First-principles data

BeGe2P2 (P-3m1) by r2SCAN+rVV10 -> formation energy per atom -0.1 eV atom⁻¹
Ta2VNi6Ga3 (P63/mmc) by DFT (r2SCAN) -> total magnetic moment per atom 0.0 Bohr magnetons per atom